a-InGaZnO₄, O atom (neighbours Ga at 1.89 Å (which has 4 O), Ga at 2.04 Å (5 O), Zn at 2.08 Å (4 O), Zn at 2.16 Å (4 O); 3.71 Å from the defect) at an O vacancy (charge +2; the missing O was bonded to 1 Ga and 2 Zn; nearest metals Zn at 2.3 Å, Zn at 3.0 Å, Ga at 3.4 Å, Zn at 3.5 Å and Ga at 3.6 Å) by r2SCAN (remark: not checked against measurements; a learned potential made the glass; includes a lasting rearrangement of the glass; without the cell's charged background, about 0.2 eV higher per unit of positive charge; with the core hole its sign may differ) → initial-state O 1s binding energy relative to the average for oxygen in the defect-free film 0.64 eV, initial-state chemical shift of the O 1s XPS binding energy from the same atom's defect-free value 0.82 eV